PBEsol on HSE06 geometries predicts that a silicon–hafnium defect pair (Si_{Zr}–Hf_{Zr}) in monoclinic zirconia [P21/c] (charge -1, spin 1/2, about C1 symmetry, nucleus: O with 3 Zr at 2.08 to 2.14 Å, 2.84 Å from the atom with the most spin) has an a_iso(¹⁷O) of -35.9 MHz, an anisotropic part b of the ¹⁷O hyperfine interaction (A∥ = a_iso + 2b) of -3.50 MHz, an eQV_zz/h at the ¹⁷O nucleus of 0.70 MHz and a spin-up minus spin-down electron count in the atom's Voronoi cell of 0.046 electrons.
DD-PBE0 on HSE06 geometries predicts that Ti on Ga's site next to a vacancy of Ga in β-Ga2O3 [C2/m] (charge +1, spin 1/2, on the Ga site with 4 O at a mean 1.84 Å and the Ga site with 4 O at a mean 1.84 Å, about C2 symmetry, nucleus: O with 2 Ga at 1.98 to 1.99 Å, with the most spin, mean of 2 alike) (remark: the ground state is unsure; may be spin-contaminated) has an a_iso(¹⁷O) of -45.7 MHz, an anisotropic part b of the ¹⁷O hyperfine interaction (A∥ = a_iso + 2b) of -136 MHz, an eQV_zz/h at the ¹⁷O nucleus of -15.0 MHz and a spin-up minus spin-down electron count in the atom's Voronoi cell of 0.947 electrons.
DD-PBE0 on HSE06 geometries predicts that rhodium on the indium site (Rh_{In}) in bixbyite indium oxide [Ia-3] (charge +1, spin 1/2, on the In site with 6 O at a mean 2.18 Å, about Ci symmetry, nucleus: O with 4 In at 2.13 to 2.23 Å, 4.07 Å from the atom with the most spin, mean of 2 alike) has an a_iso(¹⁷O) of -1.63 MHz, an anisotropic part b of the ¹⁷O hyperfine interaction (A∥ = a_iso + 2b) of -1.41 MHz, an eQV_zz/h at the ¹⁷O nucleus of -1.02 MHz and a spin-up minus spin-down electron count in the atom's Voronoi cell of 0.008 electrons.
r2SCAN on HSE06 geometries gives Al on Si's site next to S on O's site in alpha-quartz SiO2 [P3221] (charge 0, spin 1/2, about C1 symmetry, nucleus: O with 1 Si at 1.59 Å and 1 Al at 1.69 Å, 3.01 Å from the atom with the most spin) (remark: in a test radical the isotropic part was over 25% off the all-electron value) an a_iso(¹⁷O) of -1.81 MHz and an anisotropic part b of the ¹⁷O hyperfine interaction (A∥ = a_iso + 2b) of -4.05 MHz.
r2SCAN on HSE06 geometries gives a vacancy–titanium defect pair (V_{O}–Ti_{Hf}) in polar orthorhombic hafnium oxide [Pca21] (charge -2, spin 1, on the O site with 4 Hf at a mean 2.18 Å, about C1 symmetry, nucleus: O with 2 Hf at 2.04 Å and 1 Ti at 2.19 Å, 2.19 Å from the atom with the most spin) (remark: the electron may be partly the host's own; in a test radical the isotropic part was over 25% off the all-electron value) an a_iso(¹⁷O) of 0.94 MHz and an anisotropic part b of the ¹⁷O hyperfine interaction (A∥ = a_iso + 2b) of 0.33 MHz.
r2SCAN on HSE06 geometries predicts that a hydrogen–lanthanum defect pair (H_{i}–La_{Hf}) in HZO (HfZrO4) [Pc] (polar orthorhombic phase, Hf and Zr in alternate (001) planes, charge -1, spin 1/2, about C1 symmetry, nucleus: O with 1 Hf at 2.10 Å, 2 Zr at 2.12 to 2.20 Å and 1 La at 2.50 Å, 2.2 Å from the atom with the most spin) (remark: this charge is never the stable one; in a test radical the isotropic part was over 25% off the all-electron value) has an a_iso(¹⁷O) of -11.0 MHz and an anisotropic part b of the ¹⁷O hyperfine interaction (A∥ = a_iso + 2b) of -5.42 MHz.
r2SCAN on HSE06 geometries gives zinc on the germanium site (Zn_{Ge}) in rutile germanium dioxide [P42/mnm] (charge 0, spin 1, about Cs symmetry, nucleus: O with 3 Ge at 1.89 to 1.90 Å, 2.63 Å from the atom with the most spin, mean of 2 alike) (remark: in a test radical the isotropic part was over 25% off the all-electron value) an a_iso(¹⁷O) of -1.18 MHz and an anisotropic part b of the ¹⁷O hyperfine interaction (A∥ = a_iso + 2b) of -3.48 MHz.
DD-PBE0 on HSE06 geometries gives B on Mg's site next to a vacancy of Mg in MgO [Fm-3m] (charge 0, spin 1/2, about Cs symmetry, nucleus: O with 5 Mg at 2.13 to 2.23 Å, with the most spin) (remark: HSE06, which gave the structure, may spread the hole too far) an a_iso(¹⁷O) of -51.3 MHz, an anisotropic part b of the ¹⁷O hyperfine interaction (A∥ = a_iso + 2b) of -125 MHz, an eQV_zz/h at the ¹⁷O nucleus of -15.9 MHz and a spin-up minus spin-down electron count in the atom's Voronoi cell of 0.848 electrons.
r2SCAN on HSE06 geometries gives silver on the aluminum site (Ag_{Al}) in alpha-alumina (charge +1, spin 1/2, about C1 symmetry, nucleus: O with 3 Al at 1.86 to 1.99 Å and 1 Ag at 1.96 Å, 1.96 Å from the atom with the most spin) (remark: in a test radical the isotropic part was over 25% off the all-electron value) an a_iso(¹⁷O) of -11.8 MHz and an anisotropic part b of the ¹⁷O hyperfine interaction (A∥ = a_iso + 2b) of -4.87 MHz.
PBEsol on HSE06 geometries gives rhenium on the zinc site (Re_{Zn}) in zinc oxide (ZnO) (charge +3, spin 1, about C3v symmetry, nucleus: O with 4 Zn at 1.90 to 2.00 Å, 4.36 Å from the atom with the most spin, mean of 6 alike) an a_iso(¹⁷O) of -2.00 MHz, an anisotropic part b of the ¹⁷O hyperfine interaction (A∥ = a_iso + 2b) of -0.47 MHz, an eQV_zz/h at the ¹⁷O nucleus of -0.81 MHz and a spin-up minus spin-down electron count in the atom's Voronoi cell of 0.005 electrons.
PBEsol on HSE06 geometries gives a niobium–gallium defect pair (Nb_{Sn}–Ga_{Sn}) in rutile tin dioxide [P42/mnm] (charge +1, spin 1/2, about Cs symmetry, nucleus: O with 1 Ga at 1.96 Å and 2 Sn at 2.09 to 2.10 Å, 2.78 Å from the atom with the most spin, mean of 2 alike) an a_iso(¹⁷O) of -1.68 MHz, an anisotropic part b of the ¹⁷O hyperfine interaction (A∥ = a_iso + 2b) of -8.07 MHz, an eQV_zz/h at the ¹⁷O nucleus of 5.99 MHz and a spin-up minus spin-down electron count in the atom's Voronoi cell of 0.051 electrons.
DD-PBE0 on HSE06 geometries gives platinum on the titanium site (Pt_{Ti}) in antiferrodistortive strontium titanate (charge -1, spin 1/2, about C1 symmetry, nucleus: O with 1 Ti at 1.79 Å, 1 Pt at 2.17 Å and 3 Sr at 2.54 to 2.77 Å, 2.17 Å from the atom with the most spin) (remark: some of the distortion may be the host's own) an a_iso(¹⁷O) of -130 MHz, an anisotropic part b of the ¹⁷O hyperfine interaction (A∥ = a_iso + 2b) of -16.5 MHz, an eQV_zz/h at the ¹⁷O nucleus of -2.73 MHz and a spin-up minus spin-down electron count in the atom's Voronoi cell of 0.111 electrons.
r2SCAN on HSE06 geometries predicts that a lanthanum–lanthanum defect pair (La_{Zr}–La_{Zr}) in zirconium silicate (ZrSiO4) [I41/amd] (charge +2, spin 2, about C2 symmetry, nucleus: O with 1 Si at 1.66 Å, 1 Zr at 2.15 Å and 1 La at 2.73 Å, 5.14 Å from the atom with the most spin, mean of 2 alike) (remark: the defect's images may have set the spin's place; in a test radical the isotropic part was over 25% off the all-electron value) has an a_iso(¹⁷O) of -19.6 MHz and an anisotropic part b of the ¹⁷O hyperfine interaction (A∥ = a_iso + 2b) of -17.5 MHz.
PBEsol on HSE06 geometries gives manganese on the lanthanum site (Mn_{La}) in hexagonal lanthanum oxide (charge 0, spin 2, about C1 symmetry, nucleus: O with 1 Mn at 1.93 Å and 3 La at 2.40 to 2.43 Å, 1.93 Å from the atom with the most spin) an a_iso(¹⁷O) of -0.22 MHz, an anisotropic part b of the ¹⁷O hyperfine interaction (A∥ = a_iso + 2b) of 1.88 MHz, an eQV_zz/h at the ¹⁷O nucleus of -2.85 MHz and a spin-up minus spin-down electron count in the atom's Voronoi cell of 0.055 electrons.
PBEsol on HSE06 geometries gives O on C's site next to a vacancy of C in C [Fd-3m] (charge +1, spin 1/2, about Cs symmetry, nucleus: O with 3 C at 1.54 Å, part of the defect, 2.75 Å from the atom with the most spin) (remark: may be spin-contaminated) an a_iso(¹⁷O) of 3.98 MHz, an anisotropic part b of the ¹⁷O hyperfine interaction (A∥ = a_iso + 2b) of -0.76 MHz, an eQV_zz/h at the ¹⁷O nucleus of 12.3 MHz and a spin-up minus spin-down electron count in the atom's Voronoi cell of 0.008 electrons.